Computed values

DFT-r2SCAN run on BiCs2F6 (P-3m1), (10-10) facet, 22.4 Å film finished: mean nearest-neighbor separation = 2.340 Å, vertical distance between the film's topmost and bottommost nuclei = 20.32 Å, minimum interatomic distance = 2.111 Å
PET-OMat-S (machine-learned potential) run on SrCa3Mg (Pm-3m), Y substituting for Sr, 1 in 6 finished: energy of substitution = 0.2 eV
BEEF-vdW run on TaSe2 (P-6m2) finished: mean density of states in a window of roughly ±0.4 eV centred on E_F = 0.661 states/eV per atom
DFT-HSE06 run on V2CuO6 (P-1), (110) facet, 12.8 Å film finished: total magnetic moment per atom = 0.1 Bohr magnetons per atom
PET-OMAD-S (machine-learned potential) run on KNaPdSe2 (Cmc21) finished: V/N = 25 Å³/atom
rVV10 run on TaTe5 (Cmcm) finished: ΔE_f = -0.1 eV/atom
r2SCAN+rVV10 run on ZrTl4Te4 (C2/m), (110) facet, 16.2 Å film finished: calculated energy band gap = 0.9 eV
DFT-PBEsol run on Al3NP2 (P-4m2) finished: calculated maximum gap around the Fermi energy = 0.361 eV, calculated gap between the highest occupied and lowest unoccupied levels = 0.361 eV